DFT results

1. CsRb3RhO4 (space group Cm): HSE06 average nearest-neighbor distance around Cs (CN = 4) 2.911 Å, average nearest-neighbor distance around Rb (CN = 4) 2.878 Å